Simulation summary

Crystal & Space group & Case & Functional & Remark & Result \\
\hline
discandium carbide & No. 166 & - & PBEsol & - & DOS within ~0.2 eV of E$_F$ 0.846 states/eV per atom; ⟨v$_F$⟩ 1.851 10⁵ m/s; Voigt–Reuss–Hill shear modulus 44.40 GPa; aggregate Young's modulus Y (VRH) 113.0 GPa; C11 202.6 GPa; C12 63.74 GPa \\
LiZrRuAs & No. 216 & fixed LiZrRuSb cell & LDA (VWN) & - & DOS within ~0.2 eV of E$_F$ 0.115 states/eV per atom \\
Sc$_3$CoAu$_2$ & No. 123 & fixed Sc$_3$CoPd$_2$ cell & TASK & - & DOS within ~0.2 eV of E$_F$ 0.573 states/eV per atom \\
YScB$_4$ & No. 191 & - & LDA & - & DOS within ~0.2 eV of E$_F$ 0.319 states/eV per atom \\
LaAgSb$_2$ & No. 129 & - & PBEsol & - & DOS within ~0.2 eV of E$_F$ 0.264 states/eV per atom \\
AuGeAs$_2$ & No. 12 & under biaxial strain of +1% in the (100) plane & r2SCAN+SOC & - & DOS within ~0.2 eV of E$_F$ 0.301 states/eV per atom; ⟨v$_F$⟩ 9.083 10⁵ m/s; strain energy 1.974 meV/atom; average in-plane normal stress (+ tensile, − compressive) 1.520 GPa \\
WMo$_2$ & No. 2 & under biaxial strain of -3% in the (010) plane & r2SCAN & - & DOS within ~0.2 eV of E$_F$ 0.522 states/eV per atom; strain energy 46.30 meV/atom; average in-plane normal stress (+ tensile, − compressive) -16.07 GPa \\
Sr4Ga2Al & R-3m & - & HSE06 & - & DOS within ~0.2 eV of E$_F$ 0.613 states/eV per atom \\
V$_8$Pd & No. 139 & at 3 GPa & PBEsol & - & DOS within ~0.2 eV of E$_F$ 1.011 states/eV per atom \\
Zr6Ge2Al & P-62m & - & LDA & - & DOS within ~0.2 eV of E$_F$ 1.114 states/eV per atom \\
RuCoNiAl$_3$ & No. 99 & +2% biaxial strain parallel to (001), zero out-of-plane strain & r2SCAN+rVV10 & - & DOS within ~0.2 eV of E$_F$ 0.368 states/eV per atom; strain energy 12.98 meV/atom; average in-plane normal stress (+ tensile, − compressive) 8.216 GPa \\
HfCoZn & No. 63 & - & LDA & - & DOS within ~0.2 eV of E$_F$ 0.534 states/eV per atom \\
1T-tantalum(IV) sulfide & - & +3.6% [11$\bar{2}$0] uniaxial strain, lateral dimensions fixed & r2SCAN & - & DOS within ~0.2 eV of E$_F$ 0.548 states/eV per atom; ⟨v$_F$⟩ 5.076 10⁵ m/s \\
NbPt & No. 123 & - & r2SCAN-L & - & DOS within ~0.2 eV of E$_F$ 0.625 states/eV per atom; ⟨v$_F$⟩ 5.985 10⁵ m/s \\
W$_2$Ta$_3$ & No. 12 & fixed Nb$_2$Ta$_3$ cell & r2SCAN & - & DOS within ~0.2 eV of E$_F$ 0.885 states/eV per atom \\
LuO$_3$ & No. 63 & - & AM05 & - & DOS within ~0.2 eV of E$_F$ 1.101 states/eV per atom \\
MgCuAl & No. 74 & - & HSE06 & - & DOS within ~0.2 eV of E$_F$ 0.201 states/eV per atom \\
HfWS$_2$Te$_2$ & No. 156 & - & vdW-DF & - & DOS within ~0.2 eV of E$_F$ 0.313 states/eV per atom \\
Zn4Ag4Ge & I4/mmm & - & optB88-vdW & - & DOS within ~0.2 eV of E$_F$ 0.272 states/eV per atom \\
ZrAuCu$_2$ & No. 25 & - & HSEsol+SOC & - & DOS within ~0.2 eV of E$_F$ 0.448 states/eV per atom; ⟨v$_F$⟩ 5.461 10⁵ m/s \\
Ba$_2$N$_2$H & No. 15 & under biaxial strain of -2% in the (001) plane & r2SCAN & - & DOS within ~0.2 eV of E$_F$ 0.358 states/eV per atom; strain energy 2.694 meV/atom; average in-plane normal stress (+ tensile, − compressive) -1.206 GPa \\
MgScIrNi & No. 216 & - & r2SCAN & - & DOS within ~0.2 eV of E$_F$ 0.357 states/eV per atom; ⟨v$_F$⟩ 4.219 10⁵ m/s; unscreened plasma energy averaged over polarisation directions 3.636 eV; bulk resistivity × MFP, directional mean 20.90 10⁻¹⁶ Ω m² \\
RhCuAs & F-43m & - & vdW-DF2 & - & DOS within ~0.2 eV of E$_F$ 0.650 states/eV per atom; ⟨v$_F$⟩ 5.982 10⁵ m/s \\
Pd$_3$Zn & No. 47 & fixed Rh$_3$Zn cell & HSE06 & doubtful: the average over energy may be far from the value at the Fermi level itself, and can even change the other way & DOS within ~0.2 eV of E$_F$ 0.423 states/eV per atom \\